Simulation summary

We ran DFT-PBEsol on PbCu2O2 (C2/c) and found that its modulus of rigidity is 19 GPa and its Young's modulus is 51 GPa.

When SrBiTiO3F3 (Pc) is calculated with hybrid DFT (HSE06), the calculated energy band gap is 4.73 eV.

When VW6Tl (P4/nmm) is calculated with DFT (r2SCAN), the atomic volume is 17.0 Å3/atom.

When Rb3Ni2Se4 (C2) is calculated with DFT (r2SCAN), the density ρ is 4.12 g/cm3, the E_hull (compound itself excluded from the hull) is 66 meV/atom, the E_coh per atom is 3.23 eV/atom and the electronic DOS g(E_F) is 0.55 per eV per atom.

When Ni3IrGe4 (P21/m) is calculated with DFT (r2SCAN), the magnetization M is 0.00 μB per atom.

We ran DFT (r2SCAN) on Ti20Ga7Sn8 (Pmma) and found that its formation enthalpy is -0.48 eV/atom.

We ran DFT (r2SCAN) on Zr36Ni11N12Po (Pmm2) and found that its atomic volume is 16.4 Å3/atom.

When the (112) surface of VGa2Al (I-4m2) is calculated with r2SCAN+rVV10, the surface energy γ is 1.67 J m⁻².

We ran r2SCAN+rVV10 on Ag5Hf2F13 (P1) and found that its atomic volume is 13.3 Å3/atom.

We ran DFT (r2SCAN) on YTaC2 (Pnma) and found that its bulk modulus K is 186 GPa.

When Hf2Ru5Ga2 (Cmcm) is calculated with DFT (r2SCAN) (remark: the magnetic order is undecided), the magnetization M is 0.06 μB per atom.

We ran r2SCAN+U on Li5NiCo3Si3O12 (Pc) and found that its site magnetic moment (max.) is 2.52 μ_B, its magnetic polarization J is 0.00 T and its energy advantage of parallel spin alignment over the best alternative arrangement is -3.9 meV per magnetic atom.

We ran hybrid DFT (HSE06) on CsZnScSe3 (Cmcm) and found that its formation enthalpy is -1.51 eV/atom.

We ran DFT (r2SCAN) on Pd12Cu3Sb4 (I-43d) and found that its modulus of rigidity is 23 GPa and its Young's modulus is 66 GPa.

When Na2Ca(O2)2 (P21/c) is calculated with hybrid DFT (HSE06), the formation enthalpy is -1.42 eV/atom.

When the (001) surface of Ge2TaNb3Te8 (P1) is calculated with r2SCAN+rVV10, the surface energy γ is 0.17 J m⁻².